[r²SCAN with spin–orbit coupling] Ba₂GaSnP [No. 11], conduction electrons (remark: The undoped crystal's own electrons and holes change the coefficient by 10 μV/K or more up to 10¹⁹ per cm³ at 300 K, up to 10²⁰ at 600 K and up to 10²⁰ at 900 K, and the second set's often at heavier doping and lower temperature too. Those values, of which some even have their sign reversed, hang on the gap, and on giving electrons and holes the same relaxation time. r2SCAN usually makes a gap too narrow. HSE06 gives these bands a gap of 0.25 eV): Seebeck coefficient S at T = 600 K and doping concentration 1e+18 cm⁻³ = 33 uV/K, Seebeck coefficient S at T = 600 K and doping concentration 1e+19 cm⁻³ = 12 uV/K, Seebeck coefficient S at T = 600 K and doping concentration 1e+20 cm⁻³ = -133 uV/K, Seebeck coefficient S at T = 600 K and doping concentration 1e+21 cm⁻³ = -68 uV/K
[DFT (r2SCAN)] ZnGeAsP [No. 24], at 300 kelvin: third- to second-order force ratio F_3/F_2 in percent at classical thermal displacements = 16, Γ_4ph as a percentage of Γ_total for heat-carrying phonons = 8, percentage contribution of tunneling to thermal conductivity = 0.00
[DFT (r2SCAN)] ordered CdTe₀.₂₅Se₀.₇₅ [No. 25]: refractive index for light polarized along the a axis = 2.623, index of refraction for b-polarized light = 2.616, refractive index for light polarized along the c axis = 2.614
[r²SCAN+rVV10] NaSrP [No. 189] (remark: without LO-TO splitting): highest-frequency Γ mode without LO–TO splitting = 252 1/cm
[r²SCAN+rVV10] Rb₂SiAs₂ [No. 72], at 300 kelvin: median phonon mean free path for heat conduction = 18 nm, median group speed of heat-conducting phonon modes = 2.1 km s⁻¹, median lifetime of the phonons responsible for heat conduction = 7.8 ps
[HSE06 with spin–orbit coupling] delafossite copper tantalum nitride, conduction electrons: Seebeck coefficient S at T = 900 K and doping concentration 1e+18 cm⁻³ = -720 uV/K, Seebeck coefficient S at T = 900 K and doping concentration 1e+19 cm⁻³ = -522 uV/K, Seebeck coefficient S at T = 900 K and doping concentration 1e+20 cm⁻³ = -325 uV/K, Seebeck coefficient S at T = 900 K and doping concentration 1e+21 cm⁻³ = -139 uV/K
[r²SCAN and r²SCAN+rVV10] MgGaAlTe₂Se₂ [No. 1] (remark: signs depend on the cell's orientation): electronic contribution to the Pockels coefficient r41 = -3.27 pm/V, electronic contribution to the Pockels coefficient r52 = -3.32 pm/V, electronic contribution to the Pockels coefficient r63 = -3.49 pm/V, electronic contribution to the Pockels coefficient r43 = -1.19 pm/V, electronic contribution to the Pockels coefficient r22 = -1.12 pm/V, electronic contribution to the Pockels coefficient r32 = -1.10 pm/V
[r²SCAN+rVV10] GeAs₄Te₇ [No. 164]: Δa/a (%) per 1% ΔV/V = 0.13, percent expansion of the c axis for 1% volume expansion = 0.75